Calculated properties

VNb2S4 in Pmma, #51 by r2SCAN+rVV10 → bulk elastic modulus 108 GPa
PtPdCo6 in P4/mmm, #123 by r²SCAN → bulk elastic modulus 211 GPa
Co3CrSm2Si4 in P-4m2, #115 by r²SCAN → bulk elastic modulus 118 GPa
FeNbB2 in Amm2, #38 by PBEsol → bulk elastic modulus 267 GPa